crystal  symmetry  functional  result
PtNbTa$_{2}$  P4$_{2}$/mmc  DFT-r2SCAN  maximum ρλ over the transport axes 14.3 ×10⁻¹⁶ Ω m²
Y2Rh3Ge  R-3m  DFT-r2SCAN  maximum ρλ over the transport axes 20.1 ×10⁻¹⁶ Ω m²
Ru$_{5}$TaSc$_{2}$Si$_{2}$  P4/mbm  DFT-r2SCAN  maximum ρλ over the transport axes 36.3 ×10⁻¹⁶ Ω m²
PtLi$_{2}$H$_{2}$  Immm  DFT-r2SCAN  maximum ρλ over the transport axes 492 ×10⁻¹⁶ Ω m²
AlZn$_{2}$Sr$_{2}$  C2/m  DFT-r2SCAN  maximum ρλ over the transport axes 44.6 ×10⁻¹⁶ Ω m²; transport spin polarisation 4 %
Zn$_{3}$Pd$_{2}$RhZr$_{3}$  P-62m  DFT-r2SCAN  maximum ρλ over the transport axes 20.4 ×10⁻¹⁶ Ω m²
CaAuGaAl  C2/m  DFT-r2SCAN  maximum ρλ over the transport axes 24.1 ×10⁻¹⁶ Ω m²
SnAg$_{2}$Ba$_{2}$  C2/c  DFT-r2SCAN  maximum ρλ over the transport axes 337 ×10⁻¹⁶ Ω m²
AlMg$_{14}$Ca  Amm2  DFT-r2SCAN  maximum ρλ over the transport axes 18.9 ×10⁻¹⁶ Ω m²
NiCo$_{5}$Fe$_{2}$  I4/mmm  DFT-r2SCAN  maximum ρλ over the transport axes 8.42 ×10⁻¹⁶ Ω m²; transport spin polarisation 57 %
ZrNi2Cu  Pmmn  DFT-r2SCAN  maximum ρλ over the transport axes 25.0 ×10⁻¹⁶ Ω m²
LaRu2B2  I4/mmm  DFT-r2SCAN  maximum ρλ over the transport axes 41.5 ×10⁻¹⁶ Ω m²